Crystal  Symmetry  Functional  Mean distance from the Cd site to its 4 nearest neighbours [Å]
Sr2CdIn3  Cm  DFT (r2SCAN)  2.973